Calculated properties

Cd5TeS4 (I-4m2), neutral S vacancy
functional: r²SCAN+rVV10
change in net spin moment caused by a single vacancy: 0.00 μ_B

Bi₁₇In₆AlO₃₆ (P1)
functional: r²SCANh
magnetic moment: 0.00 μB/atom

Zr₃VFe₈ (P3m1)
functional: r²SCAN
maximum atomic magnetic moment μ_max: 2.62 μ_B
saturation magnetisation μ_0M_s: 0.92 T
magnitude of the spin polarization at the Fermi level: 16 %

Hf₃Ti₂Ge₃(0001) surface (P6₃/mcm)
functional: the study of adsorption in HSE06 (starting from r²SCAN's structures)
energy of hydrogen adsorption with the Heyd–Scuseria–Ernzerhof (HSE06) functional: -1.66 eV
energy of nitrogen adsorption with the Heyd–Scuseria–Ernzerhof (HSE06) functional: -2.93 eV
HSE06 adsorption energy of H relative to that of N: 1.27 eV

HfZr₂Ir₃ (Immm)
functional: r²SCAN
mass per unit volume: 14.36 g cm⁻³
E_compound − E_competing phases: 0 meV/atom
E_coh per atom: 7.54 eV atom⁻¹
N(EF): 0.30 per eV per atom

In₂SnO₅ (Pnma)
functional: r²SCAN
E_form: -1.78 eV atom⁻¹

Y3AlSe6 (Cmc21)
functional: r²SCAN
bulk modulus B: 58 GPa

Y₂PdGe (Fm3̄m)
functional: r²SCAN+rVV10
average volume per atom: 21.8 Å3/atom

Nb₄CoSi (P4/mcc)
functional: PBEsol
modulus of elasticity in shear: 106 GPa
modulus of elasticity: 270 GPa

ZrGa2-type TiAl₂
functional: r²SCAN
mass per unit volume: 3.59 g cm⁻³
E_compound − E_competing phases: -17 meV/atom
E_coh per atom: 4.42 eV atom⁻¹
N(EF): 0.36 per eV per atom
experiment: TiAl2 (I41/amd): density 3.512 g/cm³ (X-ray density)

Pb₃O₄ (P4₂/mbc), H interstitial defect
functional: r²SCAN, against HSE06's band edges
donor depth below Ec: 0.48 eV
deepest defect transition level, from the nearer of the VBM and CBM: 0.48 eV
acceptor energy level EA measured from the top of the valence band: 1.61 eV
E_f(H_i⁺, EF = E_VBM): -1.15 eV

cubic perovskite BaSnO₃(210) surface
functional: r²SCAN
γ_surf: 1.40 J m-2